Relaxed structures from a DFT study of a neutral S atom on Ge's site in H-covered Ge(001)-2×1

They can include metastable forms and reference structures, such as a clean host or a free molecule. Learned potentials proposed many of the starting structures, and made any amorphous part.

A slab (Ge111H24S), relaxed in r2SCAN+rVV10 with the first 32 atoms held:
136
Lattice="11.3144 0 0 0 11.3144 0 0 0 32.5" pbc="T T F"
H 3.415 0.586 6
H 9.072 0.586 6
H 5.071 2.242 6
H 10.728 2.242 6
H 0.586 3.415 6
H 6.244 3.415 6
H 2.242 5.071 6
H 7.899 5.071 6
H 3.415 6.244 6
H 9.072 6.244 6
H 5.071 7.899 6
H 10.728 7.899 6
H 0.586 9.072 6
H 6.244 9.072 6
H 2.242 10.728 6
H 7.899 10.728 6
Ge 4.243 1.414 7
Ge 9.9 1.414 7
Ge 1.414 4.243 7
Ge 7.072 4.243 7
Ge 4.243 7.072 7
Ge 9.9 7.072 7
Ge 1.414 9.9 7
Ge 7.072 9.9 7
Ge 0 0 8.414
Ge 5.657 0 8.414
Ge 2.829 2.829 8.414
Ge 8.486 2.829 8.414
Ge 0 5.657 8.414
Ge 5.657 5.657 8.414
Ge 2.829 8.486 8.414
Ge 8.486 8.486 8.414
Ge 1.414 1.414 9.818
Ge 7.072 1.415 9.824
Ge 4.243 4.243 9.824
Ge 9.899 4.243 9.819
Ge 1.415 7.072 9.824
Ge 7.072 7.072 9.818
Ge 4.243 9.899 9.819
Ge 9.9 9.9 9.824
Ge 2.828 0 11.226
Ge 8.486 0.001 11.237
Ge 0 2.828 11.226
Ge 5.657 2.828 11.237
Ge 2.828 5.657 11.237
Ge 8.485 5.659 11.227
Ge 0.001 8.486 11.237
Ge 5.659 8.485 11.227
Ge 4.238 1.409 12.644
Ge 9.905 1.419 12.645
Ge 1.409 4.238 12.644
Ge 7.074 4.248 12.644
Ge 4.248 7.074 12.644
Ge 9.896 7.069 12.644
Ge 1.42 9.905 12.645
Ge 7.069 9.896 12.644
Ge 0.007 0.007 14.058
Ge 2.821 2.821 14.056
Ge 8.492 2.837 14.055
Ge 5.661 5.661 14.06
Ge 11.306 5.65 14.055
Ge 2.838 8.491 14.055
Ge 8.484 8.484 14.058
Ge 5.65 11.306 14.055
Ge 7.072 1.414 15.445
Ge 1.414 7.071 15.445
Ge 1.414 1.414 15.491
Ge 4.238 4.238 15.455
Ge 9.898 4.244 15.49
Ge 7.074 7.073 15.482
Ge 4.244 9.898 15.49
Ge 9.904 9.904 15.458
Ge 8.486 0.011 16.856
Ge 5.656 2.819 16.855
Ge 11.31 2.827 16.911
Ge 2.819 5.656 16.855
Ge 8.483 5.664 16.908
Ge 0.011 8.486 16.856
Ge 5.664 8.483 16.908
Ge 2.827 11.31 16.911
Ge 4.267 1.42 18.3
Ge 9.877 1.401 18.308
Ge 7.047 4.221 18.285
Ge 1.42 4.266 18.3
Ge 4.221 7.047 18.285
Ge 9.922 7.101 18.291
Ge 1.401 9.877 18.308
Ge 7.101 9.922 18.291
Ge 5.689 0.008 19.717
Ge 2.845 2.845 19.693
Ge 8.452 2.824 19.715
Ge 5.62 5.62 19.696
Ge 0.008 5.689 19.717
Ge 2.824 8.452 19.715
Ge 8.537 8.537 19.708
Ge 11.273 11.273 19.713
Ge 1.406 1.406 21.022
Ge 7.076 7.076 20.985
Ge 9.869 4.272 21.077
Ge 4.272 9.869 21.077
Ge 7.094 1.397 21.19
Ge 4.229 4.228 21.189
Ge 1.397 7.094 21.19
Ge 9.908 9.908 21.25
Ge 11.301 2.823 22.394
Ge 8.489 5.778 22.447
Ge 5.778 8.489 22.447
Ge 2.823 11.301 22.394
Ge 5.615 2.765 22.611
Ge 2.765 5.615 22.611
Ge 11.306 8.451 22.689
Ge 8.451 11.306 22.689
Ge 7.157 4.26 23.827
Ge 4.26 7.157 23.827
Ge 4.157 1.298 23.968
Ge 9.959 1.5 23.952
Ge 1.298 4.157 23.968
Ge 1.5 9.959 23.952
Ge 9.74 7.131 24.073
Ge 7.131 9.74 24.073
Ge 0.52 0.52 25.219
Ge 2.287 2.287 25.208
Ge 9.012 3.403 25.224
H 4.693 4.693 25.217
Ge 10.758 5.191 25.193
S 5.649 5.65 25.161
Ge 3.403 9.012 25.224
Ge 5.191 10.758 25.193
Ge 8.256 8.256 25.727
H 9.357 9.357 26.024
H 2.678 2.678 26.646
H 8.57 3.018 26.644
H 3.017 8.57 26.645
H 0.159 0.159 26.668
H 11.152 5.474 26.655
H 5.474 11.152 26.654

A slab (Ge111H24S), relaxed in r2SCAN+rVV10 with the first 32 atoms held:
136
Lattice="11.3144 0 0 0 11.3144 0 0 0 32.5" pbc="T T F"
H 3.415 0.586 6
H 9.072 0.586 6
H 5.071 2.242 6
H 10.728 2.242 6
H 0.586 3.415 6
H 6.244 3.415 6
H 2.242 5.071 6
H 7.899 5.071 6
H 3.415 6.244 6
H 9.072 6.244 6
H 5.071 7.899 6
H 10.728 7.899 6
H 0.586 9.072 6
H 6.244 9.072 6
H 2.242 10.728 6
H 7.899 10.728 6
Ge 4.243 1.414 7
Ge 9.9 1.414 7
Ge 1.414 4.243 7
Ge 7.072 4.243 7
Ge 4.243 7.072 7
Ge 9.9 7.072 7
Ge 1.414 9.9 7
Ge 7.072 9.9 7
Ge 0 0 8.414
Ge 5.657 0 8.414
Ge 2.829 2.829 8.414
Ge 8.486 2.829 8.414
Ge 0 5.657 8.414
Ge 5.657 5.657 8.414
Ge 2.829 8.486 8.414
Ge 8.486 8.486 8.414
Ge 1.414 1.415 9.819
Ge 7.072 1.413 9.822
Ge 4.242 4.243 9.822
Ge 9.9 4.244 9.82
Ge 1.415 7.071 9.824
Ge 7.072 7.071 9.82
Ge 4.244 9.9 9.819
Ge 9.9 9.901 9.824
Ge 2.829 0 11.227
Ge 8.487 0.002 11.237
Ge 0.001 2.831 11.228
Ge 5.654 2.825 11.232
Ge 2.831 5.658 11.237
Ge 8.486 5.657 11.231
Ge 0.002 8.487 11.235
Ge 5.66 8.487 11.228
Ge 4.238 1.409 12.645
Ge 9.905 1.422 12.646
Ge 1.413 4.241 12.645
Ge 7.069 4.241 12.639
Ge 4.251 7.076 12.646
Ge 9.9 7.071 12.644
Ge 1.419 9.905 12.644
Ge 7.07 9.899 12.645
Ge 0.008 0.009 14.056
Ge 2.823 2.822 14.058
Ge 8.486 2.835 14.057
Ge -0.001 5.657 14.058
Ge 5.664 5.657 14.056
Ge 2.838 8.494 14.056
Ge 8.485 8.485 14.057
Ge 5.651 11.308 14.058
Ge 1.412 1.418 15.491
Ge 7.071 1.41 15.457
Ge 4.239 4.242 15.457
Ge 9.894 4.252 15.478
Ge 1.422 7.075 15.456
Ge 7.08 7.065 15.477
Ge 4.247 9.897 15.491
Ge 9.904 9.908 15.456
Ge 2.836 0.007 16.906
Ge 5.663 2.834 16.86
Ge 11.294 2.835 16.897
Ge 2.823 5.655 16.869
Ge 8.502 5.674 16.915
Ge 0.013 8.499 16.86
Ge 5.664 8.464 16.896
Ge 8.483 11.309 16.869
Ge 4.266 1.437 18.295
Ge 9.866 1.413 18.301
Ge 7.067 4.239 18.288
Ge 1.399 4.265 18.292
Ge 4.242 7.038 18.301
Ge 9.941 7.113 18.313
Ge 1.405 9.891 18.304
Ge 7.094 9.883 18.291
Ge 5.699 0.005 19.676
Ge 8.426 2.802 19.724
Ge 2.835 2.87 19.678
Ge 5.63 5.598 19.725
Ge 0.029 5.705 19.747
Ge 2.821 8.452 19.701
Ge 8.534 8.515 19.747
Ge 11.28 11.307 19.701
Ge 1.417 1.423 21.022
Ge 4.252 9.903 21.022
Ge 9.887 4.238 21.069
Ge 7.065 7.059 21.07
Ge 6.982 1.445 21.182
Ge 4.275 4.154 21.184
Ge 1.471 7.079 21.233
Ge 9.907 9.956 21.233
Ge 0.052 2.88 22.415
Ge 5.708 8.538 22.417
Ge 2.822 11.307 22.381
Ge 8.627 5.799 22.487
Ge 8.476 0.12 22.633
Ge 2.949 5.648 22.633
Ge 0.079 8.565 22.637
Ge 5.717 2.886 22.708
Ge 4.173 1.344 23.863
Ge 1.456 4.198 23.94
Ge 7.026 9.943 23.942
Ge 9.976 1.615 23.976
Ge 4.443 7.149 23.978
Ge 9.971 7.143 24.021
Ge 1.526 10.013 23.971
S 7.478 4.652 24.233
Ge 0.539 0.593 25.224
Ge 2.356 2.297 25.194
Ge 11.052 5.323 25.247
Ge 8.153 8.224 25.249
Ge 3.419 9.027 25.226
Ge 5.125 10.842 25.195
Ge 9.286 3.615 25.329
Ge 6.444 6.459 25.331
H 2.746 2.678 26.634
H 5.505 11.234 26.634
H 0.176 0.21 26.672
H 8.646 3.349 26.703
H 0.132 5.697 26.685
H 6.178 5.817 26.704
H 8.525 8.618 26.687
H 3.036 8.663 26.674

A slab (Ge111H24S), relaxed in r2SCAN+rVV10 with the first 32 atoms held:
136
Lattice="11.3144 0 0 0 11.3144 0 0 0 32.5" pbc="T T F"
H 3.415 0.586 6
H 9.072 0.586 6
H 5.071 2.242 6
H 10.728 2.242 6
H 0.586 3.415 6
H 6.244 3.415 6
H 2.242 5.071 6
H 7.899 5.071 6
H 3.415 6.244 6
H 9.072 6.244 6
H 5.071 7.899 6
H 10.728 7.899 6
H 0.586 9.072 6
H 6.244 9.072 6
H 2.242 10.728 6
H 7.899 10.728 6
Ge 4.243 1.414 7
Ge 9.9 1.414 7
Ge 1.414 4.243 7
Ge 7.072 4.243 7
Ge 4.243 7.072 7
Ge 9.9 7.072 7
Ge 1.414 9.9 7
Ge 7.072 9.9 7
Ge 0 0 8.414
Ge 5.657 0 8.414
Ge 2.829 2.829 8.414
Ge 8.486 2.829 8.414
Ge 0 5.657 8.414
Ge 5.657 5.657 8.414
Ge 2.829 8.486 8.414
Ge 8.486 8.486 8.414
Ge 1.414 1.414 9.819
Ge 7.073 1.413 9.824
Ge 4.242 4.244 9.824
Ge 9.9 4.243 9.819
Ge 1.415 7.071 9.824
Ge 7.072 7.071 9.819
Ge 4.243 9.9 9.819
Ge 9.9 9.9 9.824
Ge 2.828 -0.001 11.227
Ge 8.486 0 11.239
Ge 0 2.829 11.227
Ge 5.657 2.829 11.233
Ge 2.829 5.657 11.239
Ge 8.487 5.658 11.228
Ge 0 8.486 11.237
Ge 5.657 8.485 11.227
Ge 4.24 1.411 12.641
Ge 9.906 1.419 12.646
Ge 1.41 4.238 12.646
Ge 7.075 4.246 12.641
Ge 4.248 7.076 12.646
Ge 9.897 7.068 12.646
Ge 1.418 9.903 12.645
Ge 7.067 9.895 12.646
Ge 0.007 0.006 14.059
Ge 2.823 2.819 14.057
Ge 8.492 2.838 14.057
Ge 5.667 5.664 14.057
Ge 11.308 5.651 14.06
Ge 2.835 8.492 14.059
Ge 8.48 8.479 14.06
Ge 5.648 11.307 14.057
Ge 7.073 1.413 15.447
Ge 4.242 4.244 15.448
Ge 1.415 1.412 15.493
Ge 9.9 4.244 15.493
Ge 1.416 7.071 15.454
Ge 7.074 7.071 15.494
Ge 4.242 9.9 15.493
Ge 9.9 9.901 15.454
Ge 5.658 2.829 16.849
Ge 8.484 0.002 16.859
Ge 0 2.828 16.914
Ge 2.831 5.655 16.859
Ge 8.494 5.665 16.918
Ge 0.001 8.486 16.86
Ge 5.658 8.485 16.915
Ge 2.822 11.307 16.918
Ge 4.263 1.434 18.287
Ge 9.88 1.388 18.302
Ge 7.052 4.223 18.287
Ge 1.435 4.269 18.302
Ge 4.218 7.05 18.302
Ge 9.929 7.099 18.314
Ge 1.387 9.872 18.314
Ge 7.098 9.92 18.302
Ge 5.669 0.022 19.705
Ge 2.851 2.839 19.705
Ge 8.464 2.818 19.706
Ge 5.647 5.634 19.706
Ge 0.041 5.691 19.728
Ge 2.796 8.445 19.727
Ge 8.52 8.526 19.728
Ge 11.274 11.281 19.727
Ge 1.409 1.41 21.043
Ge 9.906 4.248 21.045
Ge 7.077 7.076 21.045
Ge 4.239 9.894 21.043
Ge 7.095 1.391 21.17
Ge 4.221 4.264 21.169
Ge 1.428 7.059 21.248
Ge 9.889 9.913 21.248
Ge 0.001 2.829 22.414
Ge 8.498 5.668 22.415
Ge 5.659 8.486 22.414
Ge 2.816 11.301 22.41
Ge 8.463 0.025 22.71
S 5.656 2.826 22.702
Ge 2.856 5.633 22.709
Ge 0.001 8.486 22.703
Ge 4.104 1.273 24.022
Ge 9.979 1.514 23.984
Ge 1.339 4.146 23.982
Ge 7.213 4.382 24.03
Ge 9.822 6.991 23.98
Ge 4.344 7.149 23.983
Ge 6.976 9.823 23.982
Ge 1.495 9.98 23.98
Ge 0.509 0.518 25.244
Ge 10.812 5.141 25.246
Ge 7.971 7.981 25.246
Ge 3.347 8.993 25.244
Ge 2.263 2.281 25.268
Ge 9.058 3.379 25.273
Ge 6.209 6.227 25.272
Ge 5.11 10.747 25.268
H 0.121 0.121 26.679
H 2.656 2.67 26.702
H 8.67 2.987 26.708
H 11.203 5.541 26.68
H 5.816 5.839 26.707
H 8.371 8.371 26.68
H 2.95 8.605 26.679
H 5.499 11.139 26.703

A slab (Ge111H24S), relaxed in r2SCAN+rVV10 with the first 32 atoms held:
136
Lattice="11.3144 0 0 0 11.3144 0 0 0 32.5" pbc="T T F"
H 3.415 0.586 6
H 9.072 0.586 6
H 5.071 2.242 6
H 10.728 2.242 6
H 0.586 3.415 6
H 6.244 3.415 6
H 2.242 5.071 6
H 7.899 5.071 6
H 3.415 6.244 6
H 9.072 6.244 6
H 5.071 7.899 6
H 10.728 7.899 6
H 0.586 9.072 6
H 6.244 9.072 6
H 2.242 10.728 6
H 7.899 10.728 6
Ge 4.243 1.414 7
Ge 9.9 1.414 7
Ge 1.414 4.243 7
Ge 7.072 4.243 7
Ge 4.243 7.072 7
Ge 9.9 7.072 7
Ge 1.414 9.9 7
Ge 7.072 9.9 7
Ge 0 0 8.414
Ge 5.657 0 8.414
Ge 2.829 2.829 8.414
Ge 8.486 2.829 8.414
Ge 0 5.657 8.414
Ge 5.657 5.657 8.414
Ge 2.829 8.486 8.414
Ge 8.486 8.486 8.414
Ge 1.414 1.415 9.818
Ge 7.071 1.414 9.824
Ge 4.243 4.242 9.824
Ge 9.899 4.244 9.819
Ge 1.415 7.072 9.824
Ge 7.072 7.071 9.819
Ge 4.243 9.9 9.818
Ge 9.9 9.901 9.824
Ge 8.486 0.003 11.237
Ge 0 2.83 11.226
Ge 5.653 2.824 11.238
Ge 2.832 5.658 11.237
Ge 8.485 5.656 11.23
Ge 0 8.486 11.237
Ge 5.659 8.486 11.226
Ge 2.827 11.312 11.224
Ge 4.233 1.404 12.646
Ge 9.905 1.422 12.645
Ge 1.411 4.24 12.642
Ge 7.071 4.242 12.643
Ge 4.251 7.077 12.645
Ge 9.897 7.069 12.645
Ge 1.419 9.905 12.645
Ge 7.069 9.897 12.642
Ge 0.006 0.008 14.056
Ge 2.816 2.819 14.056
Ge 8.489 2.836 14.059
Ge -0.001 5.654 14.056
Ge 5.664 5.66 14.059
Ge 2.837 8.492 14.056
Ge 8.483 8.485 14.056
Ge 5.648 11.302 14.056
Ge 7.069 1.405 15.447
Ge 4.234 4.241 15.447
Ge 1.404 1.418 15.494
Ge 9.896 4.254 15.484
Ge 1.418 7.076 15.454
Ge 7.083 7.068 15.483
Ge 4.247 9.89 15.495
Ge 9.905 9.904 15.454
Ge 5.666 2.838 16.842
Ge 2.828 0 16.902
Ge 11.285 2.83 16.911
Ge 2.816 5.645 16.86
Ge 8.518 5.689 16.92
Ge 0.009 8.495 16.861
Ge 5.659 8.456 16.91
Ge 8.474 11.302 16.86
Ge 4.27 1.441 18.271
Ge 9.843 1.399 18.304
Ge 7.07 4.241 18.264
Ge 1.379 4.287 18.297
Ge 4.228 7.014 18.304
Ge 9.951 7.122 18.339
Ge 1.401 9.887 18.302
Ge 7.115 9.865 18.297
Ge 2.804 2.841 19.644
Ge 5.669 11.29 19.644
Ge 8.459 2.87 19.722
Ge 5.699 5.631 19.722
Ge 2.808 8.431 19.692
Ge 11.26 11.293 19.692
Ge 0.018 5.701 19.785
Ge 8.53 8.504 19.784
Ge 1.366 1.441 21.002
Ge 4.27 9.852 21.002
Ge 7.073 1.358 21.098
Ge 4.187 4.244 21.098
Ge 9.841 4.309 21.14
Ge 7.137 7.012 21.14
Ge 1.477 7.078 21.255
Ge 9.907 9.962 21.255
S 5.468 2.639 22.323
Ge 2.762 11.248 22.266
Ge 0.034 2.909 22.413
Ge 5.737 8.52 22.413
Ge 8.547 0.167 22.735
Ge 8.391 5.562 22.681
Ge 2.996 5.718 22.736
Ge 0.018 8.503 22.695
Ge 4.106 1.277 23.733
Ge 1.419 4.268 23.922
Ge 7.096 9.905 23.922
Ge 1.523 10.009 23.947
Ge 9.862 7.034 24.007
Ge 10.039 1.696 24.074
Ge 4.525 7.21 24.075
Ge 7.082 4.254 24.426
Ge 2.406 2.386 25.102
Ge 5.215 10.892 25.102
Ge 0.63 0.615 25.18
Ge 3.444 9.116 25.18
Ge 11 5.284 25.294
Ge 8.113 8.172 25.294
Ge 9.217 3.583 25.477
Ge 6.413 6.389 25.478
H 5.519 0.131 26.503
H 2.96 2.69 26.503
H 0.229 5.768 26.649
H 8.597 8.716 26.649
H 0.36 0.266 26.655
H 3.095 8.846 26.655
H 9.171 3.038 26.92
H 5.867 6.343 26.92

A slab (Ge111H24S), relaxed in r2SCAN+rVV10 with the first 32 atoms held:
136
Lattice="11.3144 0 0 0 11.3144 0 0 0 32.5" pbc="T T F"
H 3.415 0.586 6
H 9.072 0.586 6
H 5.071 2.242 6
H 10.728 2.242 6
H 0.586 3.415 6
H 6.244 3.415 6
H 2.242 5.071 6
H 7.899 5.071 6
H 3.415 6.244 6
H 9.072 6.244 6
H 5.071 7.899 6
H 10.728 7.899 6
H 0.586 9.072 6
H 6.244 9.072 6
H 2.242 10.728 6
H 7.899 10.728 6
Ge 4.243 1.414 7
Ge 9.9 1.414 7
Ge 1.414 4.243 7
Ge 7.072 4.243 7
Ge 4.243 7.072 7
Ge 9.9 7.072 7
Ge 1.414 9.9 7
Ge 7.072 9.9 7
Ge 0 0 8.414
Ge 5.657 0 8.414
Ge 2.829 2.829 8.414
Ge 8.486 2.829 8.414
Ge 0 5.657 8.414
Ge 5.657 5.657 8.414
Ge 2.829 8.486 8.414
Ge 8.486 8.486 8.414
Ge 1.414 1.414 9.819
Ge 7.072 1.414 9.825
Ge 4.243 4.243 9.825
Ge 9.901 4.242 9.818
Ge 1.415 7.071 9.825
Ge 7.07 7.073 9.818
Ge 4.243 9.9 9.818
Ge 9.9 9.9 9.824
Ge 2.829 0 11.226
Ge 8.486 0 11.24
Ge 0.001 2.828 11.229
Ge 5.657 2.828 11.237
Ge 2.829 5.657 11.24
Ge 8.486 5.657 11.222
Ge 0 8.486 11.237
Ge 5.656 8.486 11.229
Ge 4.238 1.409 12.644
Ge 9.906 1.418 12.647
Ge 1.411 4.238 12.648
Ge 7.077 4.248 12.64
Ge 4.246 7.077 12.648
Ge 9.895 7.066 12.64
Ge 1.419 9.905 12.645
Ge 7.066 9.896 12.648
Ge 0.007 0.004 14.062
Ge 2.825 2.822 14.061
Ge 8.49 2.836 14.056
Ge 5.665 5.661 14.056
Ge 11.307 5.653 14.056
Ge 2.833 8.493 14.062
Ge 8.481 8.478 14.056
Ge 5.65 11.31 14.061
Ge 1.413 1.415 15.495
Ge 7.073 1.416 15.453
Ge 4.245 4.245 15.453
Ge 9.899 4.243 15.489
Ge 1.412 7.07 15.454
Ge 7.072 7.071 15.49
Ge 4.244 9.899 15.495
Ge 9.898 9.898 15.453
Ge 2.828 0 16.918
Ge 8.486 0 16.857
Ge 5.662 2.833 16.86
Ge 11.31 2.832 16.916
Ge 2.829 5.657 16.857
Ge 8.486 5.657 16.915
Ge 5.661 8.482 16.916
Ge 11.31 8.481 16.86
Ge 4.269 1.441 18.298
Ge 9.875 1.402 18.299
Ge 7.055 4.227 18.309
Ge 1.427 4.267 18.298
Ge 4.23 7.047 18.299
Ge 9.916 7.087 18.309
Ge 1.388 9.874 18.298
Ge 7.096 9.913 18.299
Ge 5.691 0.027 19.706
Ge 8.448 2.795 19.729
Ge 2.855 2.863 19.705
Ge 5.623 5.619 19.729
Ge 0.034 5.695 19.729
Ge 2.802 8.452 19.706
Ge 8.524 8.52 19.729
Ge 11.28 11.288 19.705
Ge 1.431 1.397 21.017
Ge 9.991 4.152 21.029
Ge 6.98 7.163 21.03
Ge 4.226 9.917 21.017
Ge 7.07 1.399 21.22
Ge 4.226 4.242 21.22
Ge 1.43 7.072 21.22
Ge 9.901 9.917 21.22
Ge 2.828 -0.001 22.399
Ge 0.047 2.781 22.425
S 8.482 5.66 22.355
Ge 5.61 8.533 22.427
Ge 8.485 0 22.686
Ge 5.634 2.807 22.651
Ge 2.828 5.657 22.685
Ge 0.022 8.508 22.651
Ge 7.146 4.321 23.89
Ge 9.821 6.996 23.89
Ge 4.147 1.32 23.982
Ge 9.995 1.478 23.976
Ge 1.351 4.147 23.976
Ge 4.305 7.167 23.977
Ge 6.975 9.838 23.977
Ge 1.508 9.995 23.981
Ge 9.021 3.381 25.158
Ge 10.762 5.121 25.157
Ge 6.207 6.195 25.161
Ge 7.948 7.935 25.161
Ge 0.538 0.533 25.258
Ge 2.295 2.29 25.258
Ge 3.36 9.026 25.258
Ge 5.117 10.783 25.259
H 8.542 3.055 26.583
H 11.087 5.603 26.581
H 5.88 5.715 26.586
H 8.43 8.261 26.585
H 0.152 0.14 26.694
H 2.688 2.676 26.694
H 2.967 8.639 26.694
H 5.504 11.175 26.695

A slab (Ge111H24S), relaxed in r2SCAN+rVV10 with the first 32 atoms held:
136
Lattice="11.3144 0 0 0 11.3144 0 0 0 32.5" pbc="T T F"
H 3.415 0.586 6
H 9.072 0.586 6
H 5.071 2.242 6
H 10.728 2.242 6
H 0.586 3.415 6
H 6.244 3.415 6
H 2.242 5.071 6
H 7.899 5.071 6
H 3.415 6.244 6
H 9.072 6.244 6
H 5.071 7.899 6
H 10.728 7.899 6
H 0.586 9.072 6
H 6.244 9.072 6
H 2.242 10.728 6
H 7.899 10.728 6
Ge 4.243 1.414 7
Ge 9.9 1.414 7
Ge 1.414 4.243 7
Ge 7.072 4.243 7
Ge 4.243 7.072 7
Ge 9.9 7.072 7
Ge 1.414 9.9 7
Ge 7.072 9.9 7
Ge 0 0 8.414
Ge 5.657 0 8.414
Ge 2.829 2.829 8.414
Ge 8.486 2.829 8.414
Ge 0 5.657 8.414
Ge 5.657 5.657 8.414
Ge 2.829 8.486 8.414
Ge 8.486 8.486 8.414
Ge 1.414 1.414 9.818
Ge 7.071 1.415 9.824
Ge 4.243 4.242 9.824
Ge 9.899 4.244 9.818
Ge 1.414 7.071 9.824
Ge 7.073 7.071 9.818
Ge 4.243 9.9 9.818
Ge 9.9 9.9 9.824
Ge 2.828 -0.001 11.226
Ge 8.485 0 11.237
Ge 5.657 2.829 11.239
Ge 11.313 2.829 11.224
Ge 2.828 5.657 11.237
Ge 8.487 5.659 11.23
Ge 0.001 8.487 11.237
Ge 5.658 8.485 11.224
Ge 4.236 1.408 12.644
Ge 9.904 1.421 12.642
Ge 1.409 4.237 12.642
Ge 7.077 4.248 12.647
Ge 4.249 7.076 12.642
Ge 9.899 7.071 12.648
Ge 1.419 9.904 12.646
Ge 7.065 9.894 12.642
Ge 0.006 0.012 14.055
Ge 2.817 2.819 14.055
Ge 8.493 2.834 14.058
Ge 5.663 5.665 14.058
Ge 11.312 5.65 14.058
Ge 2.84 8.492 14.055
Ge 8.479 8.484 14.058
Ge 5.648 11.303 14.055
Ge 7.066 1.411 15.444
Ge 4.24 4.237 15.444
Ge 1.428 7.067 15.449
Ge 9.896 9.914 15.449
Ge 1.413 1.413 15.495
Ge 9.904 4.243 15.49
Ge 7.072 7.075 15.49
Ge 4.242 9.898 15.495
Ge 5.644 2.815 16.848
Ge 0.008 8.494 16.829
Ge 2.828 0 16.917
Ge 8.478 0.012 16.862
Ge 0.002 2.833 16.917
Ge 2.84 5.649 16.862
Ge 8.481 5.653 16.908
Ge 5.662 8.488 16.917
Ge 4.26 1.432 18.31
Ge 9.866 1.415 18.307
Ge 1.453 4.25 18.309
Ge 7.038 4.209 18.281
Ge 4.244 7.037 18.307
Ge 9.931 7.103 18.261
Ge 1.388 9.874 18.29
Ge 7.078 9.938 18.309
Ge 5.688 0.051 19.743
Ge 8.399 2.795 19.735
Ge 2.879 2.86 19.743
Ge 5.623 5.57 19.735
Ge 0.056 5.729 19.679
Ge 2.806 8.443 19.688
Ge 8.558 8.542 19.679
Ge 11.272 11.291 19.688
Ge 1.386 1.415 21.013
Ge 9.918 4.265 20.961
Ge 7.094 7.09 20.961
Ge 4.243 9.872 21.013
Ge 1.445 7.063 21.207
Ge 9.892 9.93 21.207
Ge 7.026 1.449 21.292
Ge 4.277 4.197 21.292
S 8.488 5.659 22.268
Ge 11.274 2.831 22.412
Ge 5.66 8.446 22.412
Ge 2.765 11.251 22.379
Ge 11.298 8.47 22.596
Ge 2.826 5.635 22.677
Ge 8.464 11.312 22.677
Ge 5.71 2.882 22.844
Ge 9.763 6.935 23.796
Ge 4.115 1.286 23.883
Ge 9.915 1.52 23.968
Ge 1.316 4.143 23.966
Ge 4.349 7.086 23.968
Ge 6.972 9.802 23.966
Ge 1.444 9.93 23.963
Ge 10.674 5.078 25.1
Ge 7.906 7.845 25.1
Ge 0.475 0.515 25.181
Ge 2.275 2.241 25.189
Ge 6.427 3.598 25.175
Ge 3.344 8.96 25.181
Ge 5.069 10.761 25.189
Ge 8.911 3.326 25.309
Ge 6.156 6.082 25.308
H 10.99 5.72 26.465
H 8.549 8.161 26.464
H 0.094 0.138 26.623
H 2.654 2.608 26.632
H 2.967 8.579 26.623
H 5.437 11.14 26.632
H 9.168 2.859 26.763
H 5.689 6.34 26.763
